Calculated properties

1. NiPt6Sb [Fmmm]: r2SCAN meta-GGA magnitude of ms(Ni) with SOC 0.69 Bohr magnetons, net spin moment μS from a spin-orbit calculation 1.03 μB per formula unit
2. CaGeBr [R3̄m]: r2SCAN+rVV10 convex hull distance ΔE_hull 34 meV/atom, cohesive energy 3.99 eV/atom, calculated density 3.95 g cm⁻³
3. Cd5GeBr12 [C2/m]: HSE06 hybrid DFT theoretical band gap Eg 3.38 eV
4. NpNaCs₂Br₆ [Fm3̄m]: r2SCAN+rVV10 formation enthalpy -1.98 eV/atom